{"compound": "gaseous CH3CH2CH2CH", "method": "ωB97M-V//ωB97X-D3(BJ)", "remark": "not checked against measurements; a ground state's spin is unsure", "adiabatic ionization potential with rearrangement of the cation [eV]": 6.10}